Calculated properties

Ba3Nb2O9Sr [P-3m1, no. 164], Sc incorporated on the Nb sublattice, 1 in 4 by PBEsol => M_tot per cell 1.984 μB, maximum local spin moment 0.458 μB
Al7As4GaP4 [P1, no. 1], neutral Al vacancy (site 6 of 7), 32-atom cell by PBEsol (remark: doubtful) => M_tot per cell 0.136 μB, maximum local spin moment 0.030 μB
Ca2RuAg3O6 [C2/m], Cd substituting for Ag (3-fold site), 1 in 9 by r2SCAN0 (remark: not the ground state) => M_tot per cell 8 μB, maximum local spin moment 1.974 μB
O2Se [P2_12_12_1, no. 19], P incorporated on the O sublattice (1-fold site), 1 in 16 by BEEF-vdW => M_tot per cell 1 μB, maximum local spin moment 0.385 μB